| Compound | Case | Theory | N↑ − N↓ summed over all Ga atoms [electrons] | N↑ − N↓ summed over all N atoms [electrons] | N↑ − N↓ summed over all S atoms [electrons] |
|---|---|---|---|---|---|
| GaN | S_N–V_Ga center, spin-1/2 center with charge -1 and roughly C1 symmetry | r2SCAN on HSE06 geometries | -0.01 | 0.99 | 0.02 |